## SrCuAsF (P4/nmm, No. 129), [100], [001] shear strain component = +1.12%
SevenNet-0 (machine-learned potential) results
lowest optical-branch frequency at the BZ center (negative for an imaginary mode): 56.12 cm^-1

## HfMnAuRh (F4̄3m, No. 216)
DFT-r2SCAN results
lowest optical-branch frequency at the BZ center (negative for an imaginary mode): 84.24 cm^-1

## Ga₃Al₂BAs₆ (P3m1, No. 156), +0.8% (0001) biaxial strain
GFN1-xTB (tight binding) results
lowest optical-branch frequency at the BZ center (negative for an imaginary mode): 32.68 cm^-1

## MoZn2Al (P4/mmm), +1.5% shear strain between [100] and [001]
DFT-HSE06 results
lowest optical-branch frequency at the BZ center (negative for an imaginary mode): 169.8 cm^-1

## InGaNAs (Pmc2₁, No. 26)
DFT-PBEsol results
lowest optical-branch frequency at the BZ center (negative for an imaginary mode): 62.32 cm^-1

## LaYCu₂Ga₂ (P3̄m1, No. 164)
PET-MAD-S 1.6 (machine-learned potential) results
lowest optical-branch frequency at the BZ center (negative for an imaginary mode): 53.04 cm^-1

## Hf4S5Te3 (Pm), +1.6% uniaxial strain along [100], other dimensions held
r2SCAN+D3(BJ) results
lowest optical-branch frequency at the BZ center (negative for an imaginary mode): 16.20 cm^-1

## CuGeSbTe (R3m)
DFT-r2SCAN results
lowest optical-branch frequency at the BZ center (negative for an imaginary mode): 42.83 cm^-1

## LaTi2Ni (P4/mmm)
DFT-PBEsol results
lowest optical-branch frequency at the BZ center (negative for an imaginary mode): 87.99 cm^-1

## stibnite Sb2S3 (Pnma)
DFT (LDA) results
lowest optical-branch frequency at the BZ center (negative for an imaginary mode): 27.73 cm^-1

## NbMo₂C₂ (R3̄m, No. 166)
PET-OMAD-S (machine-learned potential) results
lowest optical-branch frequency at the BZ center (negative for an imaginary mode): 85.37 cm^-1

## SiGeO4 (P1), at 2 GPa
DFT-PBEsol results
lowest optical-branch frequency at the BZ center (negative for an imaginary mode): 69.95 cm^-1